{"compound": "ZrO2", "space_group": "P42/nmc", "method": "AM05", "elastic stiffness constant C33 [GPa]": 333.9, "elastic stiffness constant C44 [GPa]": 37.14, "ν_VRH": 0.323, "isotropic aggregate V_P [km s⁻¹]": 7.080, "isotropic aggregate V_S [km s⁻¹]": 3.624, "Debye temperature from elastic constants [K]": 540.2, "measured": "Poisson's ratio = 0.31 (tetragonal, TZP ceramic); ZrO2 (phase not stated): longitudinal speed of sound = 7020 m/s, or 7.02 km/s (ceramic, sample density 5.70 g/cm3), transverse speed of sound = 3660 m/s, or 3.66 km/s (ceramic, sample density 5.70 g/cm3)"}
{"compound": "SnSi7", "space_group": "P-4m2", "method": "DFT-PBEsol", "elastic stiffness constant C33 [GPa]": 134.1, "elastic stiffness constant C44 [GPa]": 61.65, "ν_VRH": 0.236, "empirical Vickers hardness estimate [GPa]": 7.928, "isotropic aggregate V_P [km s⁻¹]": 7.137, "isotropic aggregate V_S [km s⁻¹]": 4.197}